Simulation summary

According to r²SCAN molecular dynamics, the recoil ejection of HfF from the surface of initially bare amorphous HfO2, then modified (O replaced by 2 F: 10.0 per nm²) (kick along the outward normal to the group HfF as a whole with ligands that it shared with its neighbours, which has 5 Hf-O, 2 Hf-F and 1 F-Hf bonds to the surface and whose Hf lies 3.97 Å below the highest atom, 1.19 nm² cell at 0 K, one trajectory after a recoil of 21.07 eV, the departing fragment being the kicked atoms with any ligands that hung on them, less any that have broken away) (remark: may be off, as the trajectory didn't conserve energy well; a learned potential made the glass) has a Δz of the departing fragment at 13.11 fs of 0.58 Å, a Δz of the departing fragment at 23.89 fs of 1.02 Å, a Δz of the departing fragment at 38.15 fs of 1.53 Å, a Δz of the departing fragment at 53.73 fs of 2.04 Å, a Δz of the departing fragment at 71.16 fs of 2.55 Å and a Δz of the departing fragment at 87.93 fs of 3.00 Å.